First-principles data

OH-terminated amorphous Ta2O5 (4.7 OH nm⁻²), Zr atom (in C7H12NOZr; bonded to O, N and 5 C, and to O of the surface) of the adsorbed product of the step O-Zr(C5H5)(NMe2)2* + H2O → O-Zr(C5H5)(NMe2)(OH)* + HNMe2 (earlier: ZrCp(NMe2)3 binds at O-H and loses NMe2 as HNMe2), adsorbate coverage of 0.79 per nm²; PBEsol ΔSCF on r²SCAN+rVV10 geometries (remark: its lab check passed, but had no case like this; one small patch, and a learned potential made the glass; the surface is metastable, as it has a lower form; its calibration, in a metal, may not carry over; the product may have lower forms; less sure for a transition metal in a compound); binding energy E_b of the zirconium 3d5/2 level with respect to the vacuum level of the surface without adsorbates (calibrated to one measured line) 185.56 eV
hexagonal La2O3 (P-3m1), N on O's site next to Zr on La's site, charge +3, spin 1/2, on the O site with 4 La at a mean 2.39 Å, about C1 symmetry, nucleus: O with 1 Zr at 2.17 Å and 3 La at 2.38 to 2.47 Å, 2.81 Å from the atom with the most spin; PBEsol on HSE06 geometries; isotropic hyperfine parameter a for ¹⁷O -6.19 MHz; A_dip(¹⁷O) (A∥ = A_iso + 2A_dip) -4.39 MHz; quadrupolar coupling constant χ of oxygen-17 0.94 MHz; N↑ − N↓ in the atom's Voronoi cell 0.028 electrons
initially clean TiN(100) with 5.6 O atoms added per nm², recoil ejection of TiO2 from the surface, TiO2 incl. shared ligands, outward surface-normal kick, 2 Ti-N, 2 O-Ti surface bonds, Ti 1.04 Å below the top atom, 0.71 nm² cell, 0 K; r²SCAN molecular dynamics (remark: not checked against measurements); estimated outward kinetic energy E_k retained by TiO2 after ejection by a recoil of 16.89 eV 1.09 eV
amorphous phase of In-Ga-Zn-O with 3:2:1 cation stoichiometry, In atom (bonded to 6 O at 2.12 to 2.22 Å), non-defective cell, melt-quench realization 6; LAK on r²SCAN geometries (remark: such values missed their lab check, which had only other elements; a learned potential made the glass); ¹¹⁵In NQCC (C_Q) -81 MHz
amorphous Ga-Zn-O with Ga:Zn = 1:2, O atom (bonded to 1 Ga and 2 Zn; 3.60 Å from the defect) at interstitial H (charge +1; as a hydroxyl; nearest metals Zn at 2.4 Å, Zn at 2.5 Å, Ga at 2.6 Å, Zn at 2.7 Å and Ga at 3.4 Å); LAK on r²SCAN geometries (remark: such values missed their lab check; a learned potential made the glass; includes a lasting rearrangement of the glass); nuclear quadrupole coupling constant C_Q of ¹⁷O 3.51 MHz
Ge (germanium), substitutional Pd impurity, N↑ − N↓ equivalent to 1 μB at q = -1 and 0 μB at q = -2; HISS + one-dimensional multiphonon theory with HSE06 coupling (remark: the spin is unsure; the carrier changes its orbital on the way; from an extrapolated curve; other routes probably dominate; such values missed their lab check badly, and real capture can be far faster); hole capture cross-section σ_p at 300 K via direct multiphonon emission, defect charge q = -2 before capture 3.7e-22 cm²
ZnTe (zinc telluride), Al substituting for Zn, 1×10²⁰ cm⁻³ of defects in the +1 charge state, neglecting phonon-carrier scattering; PBEsol (partly with r²SCAN force constants) + T-matrix and Boltzmann transport (remark: the same calculation in r2SCAN missed its lab check on dopants that give free carriers); mean inverse phonon lifetime at 0.5 THz from the defect mass difference alone 0.0090 ns⁻¹; mean inverse phonon lifetime at 1 THz from the defect mass difference alone 0.23 ns⁻¹; mean inverse phonon lifetime at 1.5 THz from the defect mass difference alone 3.3 ns⁻¹; mean inverse phonon lifetime at 2 THz from the defect mass difference alone 8.9 ns⁻¹
diamond cubic Si (Fd-3m), S on Si's site next to Se on Si's site, in its lowest form at each charge; hybrid DFT (HSE06); relaxation volume ΔV_rel of the 0 charge state 3.0 Å^3; strain derivative of the formation energy in charge state 0 under tensile biaxial strain in the (001) plane -23 meV/%; strain derivative of the defect formation energy for uniaxial stress along [110] (tensile strain positive), charge state 0, minimum over defect orientations -32 meV/%; maximum ∂E_form/∂ε over orientations, uniaxial tension along [110] with lateral relaxation, charge state 0 10 meV/%